Computed values

formula; symmetry; case; functional; remark; result
rock-salt CeTe(001); -; thickness t = 12.5 Å; DFT (PBEsol); -; magnetic moment 0.52 μ_B/atom
orthorhombic Zr₃TiN₂(010); Amm2; thickness t = 7.7 Å; DFT (PBE); -; workfunction 3.35 eV
monoclinic Zn₂SSe; C2; -; DFT (PBEsol); -; "length of lattice vector a 5.498 Å; b lattice parameter 5.497 Å; c 5.499 Å; density 4.831 g/cm3; mean nearest-neighbor separation 2.360 Å; average distance from S to its 4 nearest neighbors 2.339 Å"
pyrite-type AuSb₂; -; germanium atom occupying an antimony lattice site, 1 out of 16; DFT (PBE); -; substitution energy E_sub 0.26 eV
ilmenite-type MnTiO₃; -; neutral manganese on the titanium site, supercell size: 40 atoms; DFT-LDA; -; "total magnetic moment per cell 3 Bohr magnetons; maximum spin magnetic moment on a single atom 4.598 Bohr magnetons"
orthorhombic CsLi₂Cl₃; Cmcm; zinc atom occupying a lithium lattice site, 1 out of 8; DFT (PBEsol); -; "total magnetic moment per cell 1 Bohr magnetons; maximum spin magnetic moment on a single atom 0.325 Bohr magnetons"
GaTeCl; Pnnm; -; r2SCAN+D3(BJ)-ATM; -; hole effective mass (harmonic mean over directions) 0.375 m_0
cubic FeAl(110); Pm3̄m; thickness t = 10.3 Å; DFT-LDA; doubtful: it includes the strain energy of another functional's geometry; E_surf 2.55 J/m²